Calculated properties

clean (10-10) surface of wurtzite ZnO, surface Zn atom (bonded to 3 O, and to Cl of the adsorbate; 0.1 Å above the adsorbate-free surface's top heavy atom) beside reacted SiMe3Cl (split into C3H9Si (on O) and Cl (on Zn)), areal coverage of 0.75 per square nanometer by PBEsol ΔSCF on r2SCAN+rVV10 geometries (remark: its lab check passed, but had no case like this; other products may be lower) -> core-level Zn 2p3/2 binding-energy shift (relative to the substrate's own line) 0.95 eV
Si(SiH3)3-Br + HF2⁻ (Si-Br cleavage in water, cluster model of halogen-etched Si), extra explicit waters: 6, etchant: 1 M, mechanism: associative by ωB97M-V/SMD//B3LYP-D4 (remark: this method missed its lab check) -> gas-phase electronic part of the Gibbs energy barrier at 25 °C -77.2 kJ/mol, continuum solvation part of the Gibbs energy barrier at 25 °C 39.3 kJ/mol, zero-point part of the Gibbs energy barrier at 25 °C 7.4 kJ/mol, thermal enthalpy part of the Gibbs energy barrier at 25 °C 3.3 kJ/mol, entropic (-TΔS) part of the Gibbs energy barrier at 25 °C 48.2 kJ/mol
titanium diboride [#191], (11-20) slab, AlB2 structure, slab thickness 16.6 Å, relaxed in a 1×1 cell, interlayer spacing 1.51 Å at the cut, mixed Ti–B termination on both surfaces, B at a depth of 0.04 Å from the outermost atom by r²SCAN -> outward displacement from the bulk site -0.03 Å, lateral displacement from the bulk site 0.03 Å, Bader charge -0.74 e, shortest B-B distance 1.68 Å
amorphous In-Zn oxide (In:Zn = 1:1), O atom (bonded to 2 In and 2 Zn; 3.27 Å from the defect) at an O vacancy holding one H (charge +1; as H on metal; the missing O was bonded to 1 In and 2 Zn; nearest metals Zn at 1.7 Å, Zn at 1.9 Å, In at 2.2 Å, Zn at 3.3 Å and Zn at 3.5 Å) by r²SCAN (remark: not checked against measurements; a learned potential made the glass; without the cell's charged background, about 0.2 eV higher per unit of positive charge; with the core hole its sign may differ) -> initial-state O 1s binding-energy shift (relative to its element's mean in the defect-free film) 0.25 eV, initial-state O 1s binding-energy shift (relative to the same atom without the defect) 0.12 eV
thermal ALD of TaN on N-terminated ε-TaN(10-11) from TaI5, then (CH3)2NNH2, doses: 10 Pa for 2 s then 100 Pa for 10 s, with 5 s purges by a mean-field microkinetic model on r2SCAN+rVV10//rev-vdW-DF2 (worse than guessing on published processes) (remark: this model missed its lab check; the model lacks some of a nitride's states, so a lack of growth may be false; no growth of TaN, with solid C favoured; that may be false, as this functional puts deposition too far uphill; not yet steady) -> net N growth per cycle (200 °C) 0.00 atoms/nm², net Ta growth per cycle (200 °C) 0.00 atoms/nm²
interstitial Mo in amorphous Y2Si2O7, energetically preferred site of each cell, arithmetic mean over cells by DD-PBE0 on r2SCAN geometries (remark: not checked against measurements; a learned potential made the glass) -> transition level above valence band (+5/+4) 2.11 eV, transition level above valence band (+4/+3) 3.02 eV, transition level above valence band (+3/+2) 3.97 eV, transition level above valence band (+2/+1) 4.77 eV, transition level above valence band (+1/0) 5.28 eV
O-decorated regular Si-Si bond near the SiO2/Si(001) interface, d_int = 0.2 Å (in a-SiO2, from interface #2) by HSE (remark: one site in one model; not checked against measurements) -> passivation reaction energy (negative if exothermic) exchanging atoms with O2 molecules (Fermi level at mid-gap of Si) -4.05 eV, passivation reaction energy (negative if exothermic) from H2O, releasing H2 (Fermi level at mid-gap of Si) -1.43 eV
Zr substituting for one Mo atom 0.7 Å beneath the stepped Mo(321) surface by BEEF-vdW on rescaled rev-vdW-DF2 geometries (remark: the same calculation in rev-vdW-DF2 missed its lab check on pure metals) -> substitution energy (Zr taken from solid Zr, Mo returned to solid Mo) -0.98 eV, segregation energy (from the like site 4.0 Å deep, negative if this site is favored) -0.79 eV
tetragonal germanium(IV) oxide, Al substitutional on Ge adjacent to an As substitutional on Ge (Al_Ge–As_Ge), charge 0, atom: O with 1 As at 1.80 Å, 1 Al at 1.91 Å and 1 Ge at 1.93 Å, 1.8 Å from the defect by HSE06 ΔSCF on r2SCAN geometries (remark: such values missed their lab check) -> core-level O 1s binding-energy shift (relative to the perfect crystal) 0.11 eV
ZrO2(001) (monoclinic, hydroxylated, 7.5 bridging OH/nm²), band of the Hf-Cl stretch of Cl bonded to Hf (2 modes per cell) at the reacting site after the step O-H* + HfCl4 → O-HfCl3* + HCl, 1.1 nm² per periodic cell by GGA-PBEsol (remark: not checked against measurements; the product may have lower forms; less sure, as it couples to atoms that were held) -> infrared intensity (per cell, field normal to the surface) 21 km/mol
2H-phase MoSe2 (P63/mmc) with 1% Br-for-Se substitution (dopant concentration 3.2×10²⁰ cm⁻³), periodically doped bulk layered solid, neutral dopants, cell held at the pristine r2SCAN+rVV10 size and shape, no spin-orbit interaction by TASK on r2SCAN+rVV10 geometries (remark: not checked against measurements; its carriers are neither clearly free nor bound) -> shift of the valence band edge on doping (aligned at the host's cores) -0.011 eV, spectral weight kept by the valence band edge 99 %, share of the valence band edge on Br 0.1 %, spin splitting of the valence band edge (minority minus majority) 0.018 eV
otherwise hydrogen-saturated 2×1 silicon (001) surface, band of the rock of BH2 bonded to two Si (mixed with the twist of BH2 bonded to two Si; one mode per cell) at the reacting site after the step B2H6(g) → BH3* + BH3(g) (at the two atoms of one dimer (bare Si and bare Si)), 2.4 nm² per periodic cell by r2SCAN+rVV10 (remark: not checked against measurements; the product may have lower forms) -> infrared intensity (per cell, field normal to the surface) 0.0 km/mol
β-Si3N4(0001) with 6.0 NH2 and 6.0 NH per nm², adsorbed product of the step N-H* + VOCl3 → N-VOCl2* + HCl, coverage 0.67 per nm² by r2SCAN on r2SCAN+rVV10 geometries (remark: the product may have lower forms) -> shift of the vacuum level by the adsorbate (relative to the adsorbate-free surface) 0.92 eV
amorphous multicomponent oxide with In, Ga and Zn cations in a mole ratio of 4:2:3, O atom (bonded to 2 In and 1 Ga; 3.98 Å from the defect) at an O vacancy (charge 0; the missing O was bonded to 2 In and 2 Zn; nearest metals Zn at 1.8 Å, In at 1.9 Å, Zn at 2.1 Å, In at 2.4 Å and Ga at 3.4 Å) by r²SCAN (remark: such values missed their lab check; a learned potential made the glass) -> quadrupole coupling C_Q of ¹⁷O 4.89 MHz, field-gradient asymmetry η 0.34
InAlP2 (P-4m2) with Ge on 6.25% of the Al sites (6.8×10²⁰ cm⁻³), ordered alloy, periodic array of neutral dopants, at the undoped r2SCAN lattice, no spin-orbit coupling by r²SCAN (remark: not checked against measurements; other states lie between the host-like edges) -> computed change in the band gap on doping (between the host-like band edges) -0.006 eV
reaction ZrCpCl3* → ZrCpCl2* + Cl* on Si-terminated ZrSi2(021) (axes c < a < b) by RPBE//rev-vdW-DF2 (remark: this method puts whole depositions too far uphill) -> reaction energy (each species adsorbed separately) -0.81 eV
amorphous In-Ga-Zn oxide (In:Ga:Zn = 10:1:1), O atom (bonded to 4 In at 2.08 to 2.28 Å), defect-free, quenched sample 7 by LAK on r2SCAN geometries (remark: such values missed their lab check; a learned potential made the glass) -> quadrupole coupling C_Q of ¹⁷O -1.27 MHz
wurtzite aluminium nitride [#186], S substitutional on N adjacent to a Zr substitutional on Al (S_N–Zr_Al), charge -1, spin 1/2, about C1 symmetry, nucleus: Al with 4 N at 1.86 to 1.96 Å, 2.68 Å from the atom with the most spin by HSE (remark: the ground state is unsure) -> quadrupole coupling eQVzz/h of ²⁷Al -2.60 MHz, field-gradient asymmetry η 0.61, net spin on the atom (in its Voronoi cell) 0.041 electrons, net s spin on the atom (in its PAW sphere) -0.001 electrons, net p spin on the atom (in its PAW sphere) 0.004 electrons, net d spin on the atom (in its PAW sphere) 0.010 electrons
indium gallium oxide (amorphous, 3 In per 1 Ga), In atom (bonded to 5 O; 3.75 Å from the defect) at interstitial H (charge -1; as a hydroxyl; nearest metals Ga at 2.7 Å, Ga at 2.7 Å, In at 2.8 Å, In at 2.8 Å and Ga at 3.2 Å) by r²SCAN (remark: such values missed their lab check, which had only other elements; a learned potential made the glass; metals trap two of the electrons, and in HSE06 such forms are almost never as stable as charge +1; includes a lasting rearrangement of the glass; the sign means little, as η is near 1) -> quadrupole coupling C_Q of ¹¹⁵In 276 MHz, field-gradient asymmetry η 0.98
reactant complex of the gas-phase ligand exchange Cu(acac)2 + SiH(CH3)3 → CuH(acac) + Si(CH3)3(OC(CH3)(CHC(CH3)(O))), doublet; acac: acetylacetonate by ωB97X-D3(BJ) -> entropy at 298 K and 1 bar relative to the separated reactants -150.1 J/(mol K), total Hirshfeld charge on the first reactant's atoms 0.03 e, net spin population on the first reactant's atoms 1.01
reaction Rh(acac)(cod)* → Rh(CH3C(O)CHC(CH2)O)(cod)* + H* on Rh(211) precovered with 5.6 CH3 per nm², 1.78 nm² cell, acac: acetylacetonate, cod: 1,5-cyclooctadiene by r2SCAN+rVV10//rev-vdW-DF2 (remark: the same calculation in rev-vdW-DF2 missed its lab check on clean surfaces' barriers; the clean surface was searched harder than the layer; the slab's lower magnetic state isn't used; it binds differently on the clean surface) -> energy of the transition state less that on the clean surface, both relative to the gas 3.29 eV
AlCl3 on Al-terminated ZrAl3(110) with the ZrAl₃-type (D0₂₃) structure by rev-vdW-DF2 -> shortest bond from adsorbate Al to surface Zr 2.85 Å, shortest bond from adsorbate Al to surface Al 2.92 Å, shortest bond from adsorbate Cl to surface Al 2.36 Å, longest Al-Cl bond length within the adsorbate 2.38 Å
θ-aluminum(III) oxide, Mg substitutional on Al adjacent to an O vacancy (Mg_Al–V_O), charge 0, spin 1/2, on the O site with 3 Al at a mean 1.83 Å and the Al site with 6 O at a mean 1.93 Å, about C1 symmetry, nucleus: O with 3 Al at 1.74 to 1.89 Å, 1.74 Å from the atom with the most spin, the lower in isotropic coupling's size of 2 such by HSE (remark: this charge is never the stable one) -> principal ¹⁷O hyperfine value (smallest in size) -24.8 MHz, principal ¹⁷O hyperfine value (middle in size) -25.2 MHz, principal ¹⁷O hyperfine value (largest in size) -43.5 MHz, core-polarization part of the isotropic ¹⁷O hyperfine coupling 4.36 MHz
gaseous Rh(N(CH3)2)(CO)4 by ωB97X-D3(BJ) -> dipole moment 1.31 D
Mo/o-HfO2/Mo stack in short circuit ((001)-oriented Pca2_1 film, (110)-oriented metal), 8 cation planes thick, bcc Mo strained to fit the film, abrupt single-domain model, polarization counted from cubic fluorite, with 1 O removed for each outermost cation at its top interface, at the bottom electrode by PBEsol with a finer k-mesh on r2SCAN+rVV10 geometries (remark: the same calculation in r2SCAN+rVV10 missed its lab check; includes any change in the interface's bonding) -> change in the electron barrier on polarization switching (pointing away from the electrode minus toward it) -0.62 eV
solid Pd(C8H12NO4)2 (C8H12NO4 has SMILES CCC(=N)C(C(=O)OC)=C([O-])OC), 4 formula units per primitive cell of the P21/c molecular crystal by rev-vdW-DF2 -> mean Pd-O bond length 2.009 Å, mean Pd-N bond length 1.962 Å, shortest intermolecular O-H contact 1.92 Å, shortest intermolecular C-H contact 2.64 Å, shortest intermolecular N-H contact 2.55 Å, shortest intermolecular Pd-C contact 3.69 Å
3C-carborundum [#216], Pb substitutional on C (Pb_C), charge state +3, 3 unpaired electrons, free-carrier scattering neglected, defect concentration 1 × 10²⁰ cm⁻³ by r2SCAN + T-matrix and Boltzmann transport (remark: this method missed its lab check on dopants that give free carriers; leaves out scattering by the defect's spin or reorientation) -> lattice thermal conductivity at 300 K (with only the defect's mass change) 162 W/(m K)
GaN(10-10) surface terminated by one NH2 per top-layer Ga and one H per top-layer N, reaction NH2* + N2H4 → NHNH2* + NH3 (surface group's replacement), in-plane supercell area 0.99 nm² by rev-vdW-DF2//r2SCAN+rVV10 (remark: not checked against measurements) -> adsorption energy before reaction (negative if bound) -0.53 eV, reaction energy (from the separated reactants to the separated products) -0.01 eV, reaction energy (from the separated reactants to the separated products, at the best site found) -0.22 eV, reaction energy (from the separated reactants to the adsorbed products, before desorption) -0.37 eV, desorption energy of the gaseous product 0.35 eV
amorphous multicomponent oxide with In, Ga and Zn cations in a mole ratio of 1:2:1, Ga atom (bonded to 4 O at 1.82 to 1.88 Å), melt-quench model no. 6, without defects by LAK on r2SCAN geometries (remark: such values missed their lab check; a learned potential made the glass) -> quadrupole coupling C_Q of ⁷¹Ga 14.0 MHz
fluorinated m-HfO2(-111) with 18.3 F/nm², reaction Hf(OCH3)* + F* + CH3OH(g) → Hf(OCH3)2* + HF(g) at a top Hf atom (originally bonded to 6 F; already out on the surface, 6.3 Å from its lattice site), rebuilt surface, 1.31 nm² simulation cell by HSE06-D3(BJ)//r2SCAN+rVV10 (remark: not checked against measurements; includes a rearrangement of the surface; the surface has many rebuilt forms, and lower ones may exist; the surface is metastable, as it has a lower form) -> reaction energy of the ligand's uptake 0.15 eV
amorphous In-Ga oxide (In:Ga = 1:1), In atom (bonded to 6 O; to 5 O without the defect; 3.59 Å from the defect) at an O vacancy (charge +2; the missing O was bonded to 1 In and 2 Ga; nearest metals Ga at 1.9 Å, Ga at 2.1 Å, In at 2.4 Å, In at 3.4 Å and In at 3.6 Å) by r²SCAN (remark: not checked against measurements; a learned potential made the glass; without the cell's charged background, about 0.2 eV higher per unit of positive charge; with the core hole its sign may differ) -> initial-state In 1s binding-energy shift (relative to its element's mean in the defect-free film) 0.30 eV, initial-state In 1s binding-energy shift (relative to the same atom without the defect) 0.62 eV
the reaction SiHC(CH3)(NCH3)2* → SiC(CH3)(NCH3)2* + H* on Co(0001) by rev-vdW-DF2 (remark: this method missed its lab check) -> activation barrier from the adsorbed reactant 0.06 eV